First-principles data

compound	case	functional	remark	shortest bond length Ta-F [Å]	longest bond length Ta-F [Å]	bond length Ta-Co (to the surface) [Å]	bond length Ta-Si (to the surface) [Å]	height above the adsorbate-free surface's top heavy atom [Å]
CoSi2(111) (bare, Si-Co-Si termination)	Ta atom (bonded to 5 F, and to Co and Si of the surface) of intact adsorbed TaF5, surface coverage 0.91 nm⁻²	r²SCAN+rVV10	partly dissociated, with a bond stretched by over 18%	1.85	2.31	2.48	3.11	2.1